{"formula": "near-interface C_O plus H in an a-Al2O3/a-InGa3Zn2O8 stack", "case": "depth in a-InGa3Zn2O8 = 1.0 Å, relative to interface 1", "xc": "r2SCAN meta-GGA", "remark": "one site in one model; one charge is only metastable; the glass itself may hold the carrier; the passivant doesn't stay bonded at the defect; a nearby site is lower; a lower state of another sort isn't counted; includes a wider rearrangement of the stack; an unsure charge correction; its depth differs with its charge; the same calculation in HSE06 missed its lab check", "transition level above valence band of amorphous InGa3Zn2O8 (+5/+4) [eV]": 2.59}
{"formula": "near-interfacial O_i defect in an a-HfO2/a-InGa3Zn2O8 stack", "case": "a-InGa3Zn2O8, 0.3 Å from interface 1, bonding 1 O + 2 Zn (charge +1) / 2 Hf + 2 Zn (charge -2)", "xc": "HISS", "remark": "one site in one model; a metastable level in HSE06; includes a wider rearrangement of the stack; the same calculation in HSE06 missed its lab check", "transition level above valence band of amorphous InGa3Zn2O8 (0/-1) [eV]": 2.60, "transition level above valence band of amorphous InGa3Zn2O8 (-1/-2) [eV]": 2.06}